A two-dimensional structure of SnZnSSe was studied in r2SCAN (remark: doubtful), where its ionization potential (IP) equals 5.87 eV.